DFT results

HSE06-D3(BJ)//r2SCAN+rVV10 run on (101)-oriented alpha-cristobalite SiO2 with a silanol number of 4.9 OH/nm2 (all single silanols), reaction O-AlMe2* + NH2 → O-AlMe(CH2)* + NH3 (hydrogen abstraction by a radical; following O-H* + AlMe3 → O-AlMe2* + CH4; the grafted Al is bonded to one O and one OH of the surface), slab area 1.63 nm² per cell (remark: not checked against measurements; no other adsorption site was searched) finished: adsorption energy before reaction (negative if bound) = -0.32 eV
HSE06 on r2SCAN geometries run on amorphous InGaZnO_x (In/Ga/Zn molar ratio 1/3/2), O atom (bonded to 2 Ga and 1 Zn; 3.49 Å from the defect) at interstitial H (charge -1; as H on metal; nearest metals Zn at 1.7 Å, Zn at 1.7 Å, Ga at 2.8 Å, Ga at 3.0 Å and Ga at 3.4 Å) (remark: such values missed their lab check; a learned potential made the glass; usually not the lowest form at this charge) finished: quadrupole coupling C_Q of ¹⁷O = 6.56 MHz
GGA-PBEsol run on 180° domain wall parallel to (10-10) in AgI (wurtzite, P6_3mc), zigzag IDB*, -3% biaxial strain in the c-plane (remark: not checked against measurements; a lower form on the path isn't counted) finished: barrier for the whole wall to move one step = 92.3 mJ/m²
r2SCAN+rVV10 run on organosilica glass (SiCOH) with Si:CH3 = 3:1 (model composition Si30C10O55H30), reaction Si-CH3 + HF → Si-F + CH4 of one molecule with one Si-CH3 bond, product geometry, one site chosen for a low TS energy (before reaction: bond length 1.84 Å, Si under attack bound to 3 O and 1 C, departing C bound to 3 H and 1 Si at 110°, 111° and 112° from the bond) (remark: the glass is a bond-switching model) finished: Bader charge of the attacked Si = 3.27 e, Bader charge of the molecule's F = -0.85 e
a collision-limit estimate on PBE0-D3(BJ) run on the gas-phase reaction CrO2I2 → CrO2I + I (remark: not checked against measurements) finished: log10 of an upper bound on the high-pressure rate constant in s⁻¹ (200 °C) = -1.4, log10 of an upper bound on the high-pressure rate constant in s⁻¹ (300 °C) = 1.8, log10 of an upper bound on the high-pressure rate constant in s⁻¹ (400 °C) = 4.0
DFT-LDA run on w-AlN:Sc with Sc at 33.3% of cation sites, (0001) film, 0% biaxial strain, one Al32Sc16N48 SQS, lowest-barrier unconstrained switching path found, 48 f.u. (remark: not checked against measurements) finished: switching barrier = 61.2 meV per formula unit
LC-ωPBE-D3(BJ)/SMD//B3LYP-D4 with no outer waters run on the aqueous equilibrium [Ru(H2O)6]³⁺ + C2H7NO ⇌ [Ru(C2H7NO)(H2O)4]³⁺ + 2 H2O, ligand, in any protonation state: ethanolamine (remark: the same calculation in ωB97M-V/SMD missed its lab check; the method's mean absolute error on like measurements is 8.8 log units) finished: log10 of the binding constant at 25 °C = 17.1
optB88-vdW//rev-vdW-DF2 run on CH3N(C)CH2CNCH2* + O* → CH3N(C)CH2CNCH* + OH* on Ni(111) (remark: the same calculation in rev-vdW-DF2 missed its lab check) finished: activation barrier from the separately adsorbed reactants = 1.48 eV